First-principles data

According to PW6B95-D3(BJ)//ωB97X-D3(BJ), the gas-phase reaction MoOCl4 + Si(O)(OSiH3)2 → MoO(OSiCl(OSiH3)2)Cl3 (second reactant: a molecular model of a silanone, which is an Si=O; surface modeled: silica) (remark: not checked against measurements; the new group bends back onto the metal, which a surface may not allow) has a ΔH of reaction at 298 K of -306.7 kJ/mol.

According to CCSD(T) with measured sublimation enthalpies, the reaction Ir(C2H4)2Cp(g) + 9 HCOOH(g) → Ir(s) + 18 CO(g) + 31/2 H2(g) has a change in enthalpy on reaction, ΔH, at 298 K of 12.05 eV.

According to optB88-vdW//rev-vdW-DF2, the reaction Rh(acac)3* → Rh(CH3C(O)CHC(CH2)O)(acac)2* + H* on Rh(111) precovered with 23.5 B per nm² (1.57 nm² cell, acac: acetylacetonate) (remark: the same calculation in rev-vdW-DF2 missed its lab check on clean surfaces' barriers; the layer has a lower arrangement that the search missed; the surface itself rearranges; the search may have missed a lower arrangement of the layer) has a TS energy vs. gas-phase reactant of -0.84 eV.

At the RPBE//rev-vdW-DF2 level, SiHBr adsorbed on Mo/Si-terminated tetragonal MoSi2(110) (remark: the same calculation in rev-vdW-DF2 missed its lab check; some starts fell apart, so it may be short-lived) shows an energy of formation from SiH₄(g), HBr(g) and H₂(g) of -1.33 eV.

According to r2SCAN, an O vacancy (charge +1; the missing O was bonded to 1 Ga and 2 Zn; nearest metals Ga at 1.7 Å, Zn at 2.0 Å, Zn at 2.1 Å, Zn at 3.0 Å and Ga at 3.5 Å) in In-Ga-Zn oxide (amorphous, 2:1:3 metal atomic ratio) (remark: not checked against measurements; a learned potential made the glass; this form is never the stable one in HSE06) has an overall ESR hyperfine broadening from In, Ga and H nuclei (standard deviation σ) of 80.3 mT, a standard deviation of the full EPR spectrum due to In, Ga and H hyperfine splittings excluding the largest-contributing nucleus of 12.4 mT and a spin participation ratio (as a fraction of a cell of about 160 atoms) of 0.040.

According to r2SCAN, F on Se's site at the coherent twin boundary on (111) in ZnSe in F-43m (a rotation twin, charge +1) has a Bader charge of F at the site nearest the fault plane of -0.80 e, a dNN(F), site closest to fault plane of 2.013 Å, a Bader charge of F far from the fault of -0.80 e and a F nearest-neighbour distance far from the fault plane of 2.016 Å.

At the r2SCAN+rVV10 level, wurtzite AlN alloyed with Zn and Si at 16.7% and 16.7% of the cation sites, respectively (zero stress, single Al₃₂Zn₈Si₈N₄₈ SQS, homogeneous polarization switching via the nonpolar h-BN-like phase) (remark: this method missed its lab check; real films switch at far lower fields) shows a theoretical intrinsic coercivity from the steepest slope of the polarization-reversal path, forward of 40.4 MV/cm and an intrinsic coercive field from max. dE/dP along the path, backward switching of 40.3 MV/cm.

According to r2SCAN+rVV10, polar orthorhombic (Pca21) ZrO₂ with Sc on 6.25% of the cation sites and compensating vacancies on 1.56% of the O sites ((001) film, -1% biaxial strain, Zr₃₀Sc₂O₆₃ SQS cell, single domain, axis 1 = long axis, axis 3 ∥ P (fluorite reference)) has a clamped-ion piezoelectric stress constant e33 of 0.64 C m⁻², an e33 (internal-strain contribution) of -1.75 C m⁻² and an unrelaxed-ion elastic constant C33 of 429 GPa.